First-principles data

- tetragonal InGa$_2$N$_3$ [No. 119], +3% uniaxial strain along [001], other dimensions held: SCAN+rVV10 energy relative to the unstrained cell 7.910 meV/atom, uniaxial stress, positive in tension 7.082 GPa
- trigonal Ca$_2$SF$_2$ [No. 164], +1.5% shear strain between [0001] and [1-100]: DFT-PBEsol energy relative to the unstrained cell 0.591 meV/atom, shear stress 0.745 GPa
- BSiPN4 [R3], +3% biaxial strain in the (10-10) plane: DFT-PBEsol energy relative to the unstrained cell 29.07 meV/atom, mean in-plane stress, positive in tension 12.72 GPa
- ZrNbN2 [P4/mmm], +3.38% shear strain between [110] and [001]: SevenNet-0 (machine-learned potential) energy relative to the unstrained cell 1.444 meV/atom, shear stress 1.186 GPa
- Y6Ge3Se2S [C2/m], -0.75% biaxial strain in the (001) plane: SevenNet-l3i5 (machine-learned potential) energy relative to the unstrained cell 0.707 meV/atom, mean in-plane stress, positive in tension -0.602 GPa
- cubic diamond (C), -1.2% uniaxial strain along [111]: LCBOP (force field) energy relative to the unstrained cell 3.229 meV/atom, uniaxial stress, positive in tension -15.70 GPa
- 2H-WSe$_2$ [No. 194], -1.5% uniaxial strain along [11-20]: rev-vdW-DF2 energy relative to the unstrained cell 2.828 meV/atom, uniaxial stress, positive in tension -2.920 GPa
- MgNbVO2F8 [Cm], +1.2% uniaxial strain along [100]: r²SCAN+D3(BJ) energy relative to the unstrained cell 0.312 meV/atom, uniaxial stress, positive in tension 0.558 GPa
- AuPS2 [Cm], +1.6% uniaxial strain along [001]: rVV10 energy relative to the unstrained cell 0.843 meV/atom, uniaxial stress, positive in tension 0.752 GPa
- dehydroxylated pyrophyllite (Al$_2$Si$_4$O$_{11}$) [No. 2], +2.25% biaxial strain in the (001) plane, other dimensions held: r²SCAN+D3(BJ) energy relative to the unstrained cell 13.17 meV/atom, mean in-plane stress, positive in tension 7.500 GPa
- monoclinic CaWO$_4$ [No. 13], +0.8% biaxial strain in the (100) plane: DFT-r2SCAN energy relative to the unstrained cell 0.909 meV/atom, mean in-plane stress, positive in tension 1.399 GPa
- monoclinic AlBN$_2$ [No. 8], +0.5% biaxial strain in the (010) plane: SCAN+rVV10 energy relative to the unstrained cell 0.615 meV/atom, mean in-plane stress, positive in tension 2.675 GPa
- monoclinic CsH$_2$N [No. 8], +2% biaxial strain in the (100) plane: DFT (LDA) energy relative to the unstrained cell 0.985 meV/atom, mean in-plane stress, positive in tension 0.473 GPa
- monoclinic ordered HgTeSe$_{1.5}$S$_{0.5}$ [No. 8], +1.5% biaxial strain in the (001) plane, other dimensions held: rVV10 energy relative to the unstrained cell 3.770 meV/atom, mean in-plane stress, positive in tension 1.374 GPa
- orthorhombic Y$_2$SSe$_2$ [No. 71], -3% biaxial strain in the (100) plane: DFT-PBEsol energy relative to the unstrained cell 21.38 meV/atom, mean in-plane stress, positive in tension -4.459 GPa
- orthorhombic ordered Mg$_{0.5}$Zn$_{0.5}$Te [No. 26], +2.4% biaxial strain in the (100) plane: DFT-PBEsol energy relative to the unstrained cell 8.126 meV/atom, mean in-plane stress, positive in tension 1.768 GPa
- MgCd3Te4 [Pmm2], +3.6% shear strain between [001] and [010]: DFT-PBEsol energy relative to the unstrained cell 2.551 meV/atom, shear stress 0.669 GPa
- rhombohedral Sb$_2$Se$_2$Te [No. 160], -2% uniaxial strain along [0001]: optB86b-vdW energy relative to the unstrained cell 1.294 meV/atom, uniaxial stress, positive in tension -0.705 GPa
- pyrite-type GeN$_2$, +1.5% biaxial strain in the (001) plane: r²SCAN+D3(BJ) energy relative to the unstrained cell 7.210 meV/atom, mean in-plane stress, positive in tension 8.765 GPa
- trigonal CsScGeBr$_6$ [No. 149], +1.5% shear strain between [11-20] and [0001]: DFT-r2SCAN energy relative to the unstrained cell 0.140 meV/atom, shear stress 0.074 GPa
- monoclinic AlPO$_4$ [No. 4], -2.4% biaxial strain in the (001) plane: PET-OMat-S (machine-learned potential) energy relative to the unstrained cell 1.993 meV/atom, mean in-plane stress, positive in tension -0.836 GPa
- monoclinic ordered Sc$_{0.5}$In$_{0.25}$Al$_{0.25}$N [No. 10], +1.2% uniaxial strain along [100]: DFT-PBEsol energy relative to the unstrained cell 1.529 meV/atom, uniaxial stress, positive in tension 3.786 GPa
- rhombohedral RuLaBa2O6 [R-3], +1.5% biaxial strain in the (0001) plane, other dimensions held: SevenNet-0 (machine-learned potential) (remark: not the ground state) energy relative to the unstrained cell 5.778 meV/atom, mean in-plane stress, positive in tension 3.690 GPa
- tetragonal MoRu$_2$Ni$_2$ [No. 107], +3% shear strain between [001] and [110]: PET-OMat-S (machine-learned potential) energy relative to the unstrained cell 5.827 meV/atom, shear stress 4.755 GPa
- 4H-ZnS [P63mc], +2.4% uniaxial strain along [11-20], other dimensions held: DFT-r2SCAN energy relative to the unstrained cell 4.395 meV/atom, uniaxial stress, positive in tension 2.941 GPa
- NiPtAg2O4 [P2/m], +3% uniaxial strain along [010]: BEEF-vdW energy relative to the unstrained cell 6.470 meV/atom, uniaxial stress, positive in tension 5.210 GPa
- hexagonal ordered Ba$_{0.5}$Ca$_{0.5}$As [No. 187], +2% uniaxial strain along [1-100]: optB88-vdW energy relative to the unstrained cell 2.185 meV/atom, uniaxial stress, positive in tension 1.122 GPa
- chalcopyrite ZnGeAs$_2$, +3.6% biaxial strain in the (001) plane, other dimensions held: DFT-PBEsol energy relative to the unstrained cell 25.30 meV/atom, mean in-plane stress, positive in tension 4.653 GPa
- skippenite (Bi$_2$Se$_2$Te), +1.5% biaxial strain in the (0001) plane: r²SCAN+D3(BJ) energy relative to the unstrained cell 3.360 meV/atom, mean in-plane stress, positive in tension 1.146 GPa
- tetragonal Sr$_2$PtH$_4$ [No. 139], +1% biaxial strain in the (001) plane: DFT-PBEsol energy relative to the unstrained cell 0.740 meV/atom, mean in-plane stress, positive in tension 0.965 GPa
- Rh2O3(II)-type In$_2$O$_3$, +1.5% biaxial strain in the (010) plane: DFT-r2SCAN energy relative to the unstrained cell 5.012 meV/atom, mean in-plane stress, positive in tension 4.252 GPa
- monoclinic Sn$_3$O$_4$ [No. 14], +2% uniaxial strain along [001], other dimensions held: DFT (LDA) energy relative to the unstrained cell 2.421 meV/atom, uniaxial stress, positive in tension 2.716 GPa